Simulation summary

Q: What does MS-B86bl give for W substituting for Sb (site 2 of 2) in hexagonal GeSb4Te7 in P-3m1 (1 in 16)?
A: The total magnetization of the cell is 2.998 μB and the maximum local spin moment is 1.757 μB.

Task: estimate the PBEsol result for Hf_Mg in MgTe in F-43m (1 out of 16) (remark: doubtful: the moment doesn't fit the electron count, so bands are partly filled on this k-mesh).
Answer: total magnetization of the cell 1.756 μB and maximum local spin moment 0.889 μB

Task: estimate the LDA result for Ta_Bi (site 1 of 3) in nevskite (BiSe) in P-3m1 (1 out of 18) (remark: doubtful: the moment doesn't fit the electron count, so bands are partly filled on this k-mesh).
Answer: total magnetization of the cell 1.636 μB and maximum local spin moment 0.857 μB

Q: What does r²SCAN give for Si_Al in MnAlF₅ in Cmcm (1 out of 6) (remark: doubtful: the moment doesn't fit the electron count, so bands are partly filled on this k-mesh)?
A: The total magnetization of the cell is 29.11 μB and the maximum local spin moment is 4.253 μB.

Task: estimate the r²SCAN result for S_Cl in Fr₂PtCl₆ in Fm-3m (1 out of 24).
Answer: total magnetization of the cell 1 μB and maximum local spin moment 0.503 μB

Task: estimate the HSE06+D3(BJ) result for neutral V_Te in PuNTe in P4/nmm (periodic cell with 24 atoms).
Answer: total magnetization of the cell 30.23 μB and maximum local spin moment 4.016 μB

Task: estimate the PBEsol result for F_O (site 5 of 6) in Sr₄Hf₃TiO₁₂ in P-1 (1 out of 24) (remark: doubtful: the moment doesn't fit the electron count, so bands are partly filled on this k-mesh).
Answer: total magnetization of the cell 0.704 μB and maximum local spin moment 0.211 μB

Task: estimate the PBEsol result for Si_Ge in IrCoGe₂ in Fm-3m (1 out of 16).
Answer: total magnetization of the cell 11.85 μB and maximum local spin moment 1.150 μB

Q: What does vdW-DF-cx give for S_Br (site 2 of 3) in K₂TeBr₆ in P2₁/c (1 out of 24)?
A: The total magnetization of the cell is 1 μB and the maximum local spin moment is 0.260 μB.

Task: estimate the HSE06 result for neutral V_S in FeNi₂S₄ in I4₁/amd (periodic cell with 28 atoms) (remark: doubtful).
Answer: total magnetization of the cell 6 μB and maximum local spin moment 3.527 μB

Q: What does PBEsol give for Ga_Ge in NiIn₂GeO₆ in R3 (1 out of 4)?
A: The total magnetization of the cell is 7 μB and the maximum local spin moment is 1.553 μB.

Q: What does LDA give for a neutral P vacancy (site 4 of 6) in Ga7P6Sb in R3m (42-atom cell) (remark: doubtful)?
A: The total magnetization of the cell is 0.000 μB and the maximum local spin moment is 0.000 μB.

Q: What does r²SCAN give for neutral Alᵢ in Ga₄Al₃As₇ in Imm2 (periodic cell with 28 atoms) (remark: doubtful)?
A: The total magnetization of the cell is 0.392 μB and the maximum local spin moment is 0.054 μB.

Task: estimate the r²SCAN result for N substituting for O (site 5 of 5) in MgZrTiO5 in Cmc21 (3.33% N).
Answer: total magnetization of the cell 1 μB and maximum local spin moment 0.659 μB

Q: What does TASK give for Cl substituting for O (4-fold site) in KCrS2O8 in P-3 (1 in 24)?
A: The total magnetization of the cell is 10 μB and the maximum local spin moment is 3.088 μB.

Q: What does PBEsol+SOC give for Ga_Zn (4-fold site) in Zn₂TiO₄ in Imma (1 out of 8) (remark: doubtful)?
A: The total magnetization of the cell is 0.249 μB, the maximum local spin moment is 0.069 μB and the largest orbital moment magnitude on any atom is 0.001 μB.

Task: estimate the r²SCAN result for a neutral Pb vacancy (site 2 of 2) in Pb3CdSeTe3 in Pmmm (32-atom cell) (remark: doubtful: the moment doesn't fit the electron count, so bands are partly filled on this k-mesh).
Answer: total magnetization of the cell 1.241 μB and maximum local spin moment 0.133 μB

Task: estimate the PBEsol result for Nb_Ca in alpha-CaF₂ (with 12.5% niobium) (remark: doubtful: a missing or small moment may come from starting with too little spin, or none).
Answer: total magnetization of the cell 1 μB and maximum local spin moment 0.656 μB

Q: What does PBEsol+SOC give for neutral V_In (site 1 of 2) in In₃Al₂N₅ in R-3m (periodic cell with 40 atoms)?
A: The total magnetization of the cell is 1.017 μB, the maximum local spin moment is 0.079 μB and the largest orbital moment magnitude on any atom is 0.001 μB.

Task: estimate the AM05 result for Hg substituting for In (site 1 of 2) in In2PbBr6 in R3 (1 in 8).
Answer: total magnetization of the cell 0.997 μB and maximum local spin moment 0.105 μB

Task: estimate the r²SCAN result for F substituting for C in CuBC4N4 in P-43m (1 in 16).
Answer: total magnetization of the cell 1 μB

Task: estimate the PBEsol+SOC result for Bi substituting for Te in Cd2HgS2Te in I-4m2 (1 in 5) (remark: doubtful: the moment doesn't fit the electron count, so bands are partly filled on this k-mesh).
Answer: total magnetization of the cell 0.708 μB, maximum local spin moment 0.158 μB and largest orbital moment magnitude on any atom 0.121 μB

Task: estimate the LDA result for neutral V_In (site 1 of 2) in In₂GaAl₃N₆ in R3 (periodic cell with 48 atoms).
Answer: total magnetization of the cell 3 μB and maximum local spin moment 0.399 μB

Task: estimate the N12 result for neutral Liᵢ in Cs₃Li₂Br₅ in Imm2 (periodic cell with 30 atoms) (remark: doubtful).
Answer: total magnetization of the cell 0.340 μB and maximum local spin moment 0.018 μB